Simulation summary

vdW-DF-cx predicts that CdHg3Se4 in Pm-3m (remark: doubtful: the cell and its end members may not have kept one structure) has a CdSe–HgSe mixing energy (Fm3̄m endmembers as reference) of 2.930 meV per atom.
RPA@r²SCAN gives ordered Cd₀.₅Hg₀.₅Se in P4/mmm, no. 123 a CdSe–HgSe mixing energy (Fm3̄m endmembers as reference) of 2.842 meV per atom.